- pristine GaN(10-10), etch step (*N)2(*NCl)GaCl → the surface without it + GaCl(g) (GaCl leaving; once the site has reacted with 1 Cl2), cell area 0.99 nm²: r2SCAN+rVV10 (remark: it's only for a move to another site; the saddle may be that of another motion) Ga-N distance at the transition state (a bond that the reaction breaks, shortest of 3) 2.62 Å, Ga-N distance at the transition state (a bond that the reaction breaks, longest of 3) 5.00 Å